{"formula": "MoPt₂Ni", "sg": "P4/mmm", "xc": "SevenNet-l3i5 (machine-learned potential)", "remark": "without LO-TO splitting", "highest Γ-point phonon frequency [1/cm]": 227}
{"formula": "ordered Si₂.₅Ge₁.₅C", "sg": "R3m", "case": "at 4 GPa", "xc": "DFT-PBEsol", "remark": "without LO-TO splitting", "highest Γ-point phonon frequency [1/cm]": 731}
{"formula": "GaBr2I", "sg": "P63/mmc", "case": "-1.5% biaxial strain in the (11-20) plane, other dimensions held", "xc": "DFT-PBEsol", "remark": "without LO-TO splitting", "highest Γ-point phonon frequency [1/cm]": 208}
{"formula": "TaNbMo₃", "sg": "R3m", "xc": "DFT-PBEsol", "remark": "without LO-TO splitting", "highest Γ-point phonon frequency [1/cm]": 244}
{"formula": "Al₃BN₂P₂", "sg": "P4̄m2", "xc": "HISS", "remark": "without LO-TO splitting", "highest Γ-point phonon frequency [1/cm]": 775}
{"formula": "SrO₃", "sg": "Aea2", "case": "+1.5% shear strain between [100] and [010]", "xc": "DFT-PBEsol", "remark": "without LO-TO splitting", "highest Γ-point phonon frequency [1/cm]": 916}
{"formula": "BeZnTe₂", "sg": "Pmn2₁", "case": "+2.4% uniaxial strain along [001]", "xc": "DFT-PBEsol", "remark": "without LO-TO splitting", "highest Γ-point phonon frequency [1/cm]": 484}
{"formula": "RbScS2", "sg": "P63/mmc", "xc": "PET-OMat-S (machine-learned potential)", "remark": "without LO-TO splitting", "highest Γ-point phonon frequency [1/cm]": 354}
{"formula": "Ni₂Al", "sg": "I4/mcm", "case": "at 8 GPa", "xc": "DFT-PBEsol", "remark": "without LO-TO splitting", "highest Γ-point phonon frequency [1/cm]": 580}
{"formula": "SrAg2S2", "sg": "P-3m1", "xc": "DFT (LDA)", "remark": "without LO-TO splitting", "highest Γ-point phonon frequency [1/cm]": 272}
{"formula": "CsRbCa2Sb2", "sg": "P4mm", "xc": "MACE-MPA-0 (machine-learned potential)", "remark": "without LO-TO splitting", "highest Γ-point phonon frequency [1/cm]": 179}
{"formula": "zirconium(II) oxide", "sg": "Fm3̄m", "case": "on the lattice of ZrC", "xc": "hybrid DFT (HSE06)", "remark": "without LO-TO splitting", "highest Γ-point phonon frequency [1/cm]": 319}
{"formula": "Cs₂RbAsF₆", "sg": "Fm3̄m", "xc": "DFT-PBEsol", "remark": "without LO-TO splitting", "highest Γ-point phonon frequency [1/cm]": 477}
{"formula": "BaLa₂Zn₂", "sg": "Cmmm", "case": "on the lattice of BaCa2Zn2", "xc": "PET-OMat-S (machine-learned potential)", "remark": "without LO-TO splitting", "highest Γ-point phonon frequency [1/cm]": 165}
{"formula": "MoCu4Al", "sg": "Cmmm", "xc": "DFT-PBEsol", "remark": "without LO-TO splitting", "highest Γ-point phonon frequency [1/cm]": 367}
{"formula": "SrAg₂PbCl₆", "sg": "R3̄", "case": "+1.5% uniaxial strain along [1-100]", "xc": "hybrid DFT (HSE06)", "remark": "without LO-TO splitting", "highest Γ-point phonon frequency [1/cm]": 223}
{"formula": "NbTiGe", "sg": "I4/mmm", "case": "on the lattice of HfTiGe", "xc": "DFT (r2SCAN)", "remark": "without LO-TO splitting", "highest Γ-point phonon frequency [1/cm]": 343}
{"formula": "CuZn₃Te₄", "sg": "P4̄3m", "case": "+1% biaxial strain in the (110) plane", "xc": "DFT-PBEsol", "remark": "without LO-TO splitting", "highest Γ-point phonon frequency [1/cm]": 186}
{"formula": "barium fluosilicate", "sg": "R3̄m", "case": "+3% uniaxial strain along [0001], other dimensions held", "xc": "HISS", "remark": "without LO-TO splitting", "highest Γ-point phonon frequency [1/cm]": 728}
{"formula": "ordered In₀.₁₂₅Ga₀.₈₇₅Se₀.₇₅S₀.₂₅", "sg": "P3m1", "xc": "rVV10", "remark": "without LO-TO splitting", "highest Γ-point phonon frequency [1/cm]": 303}
{"formula": "Pb₃Zn₂Se₅", "sg": "R3m", "case": "on the lattice of Pb3Zn2S5", "xc": "r²SCAN+rVV10", "remark": "without LO-TO splitting", "highest Γ-point phonon frequency [1/cm]": 280}
{"formula": "HfMnAuRh", "sg": "F-43m", "case": "on the lattice of HfMnRuRh", "xc": "DFT (r2SCAN)", "remark": "without LO-TO splitting", "highest Γ-point phonon frequency [1/cm]": 217}
{"formula": "In₄N₃As", "sg": "Pmm2", "xc": "DFT (r2SCAN)", "remark": "without LO-TO splitting", "highest Γ-point phonon frequency [1/cm]": 531}
{"formula": "Bi₂STeCl₂", "sg": "P3m1", "case": "+2% uniaxial strain along [0001]", "xc": "r²SCAN+D3(BJ)", "remark": "without LO-TO splitting", "highest Γ-point phonon frequency [1/cm]": 250}